DFT results

Crystal	Symmetry	Theory	ρ_0λ within the basal plane [10⁻¹⁶ Ω m²]	ρλ figure of merit for c-axis transport [10⁻¹⁶ Ω m²]
CdZn2Zr	#123	DFT-r2SCAN	11.11	13.56